- Pb₃Lu [No. 139]: r2SCAN formation energy -0.2 eV per atom